With HSEsol+SOC, we obtain for CaAuInGa (space group C2/m) a density of states N(E) averaged over approximately EF ± 0.2 eV of 0.261 states/eV per atom. With optPBE-vdW, we obtain for AgCu3Al2 (space group P3m1) a density of states N(E) averaged over approximately EF ± 0.2 eV of 0.298 states/eV per atom. With r2SCAN+D3(BJ)-ATM, we obtain for the (10-11) face of Cu7In6 (space group R-3m) (13.3-Å-thick slab) a density of states N(E) averaged over approximately EF ± 0.2 eV of 0.286 states/eV per atom. Calculations on the (110) face of NiAl4 (space group I4/mmm) (7.8-Å-thick slab) with HISS (remark: doubtful) yield a density of states N(E) averaged over approximately EF ± 0.2 eV of 0.449 states/eV per atom.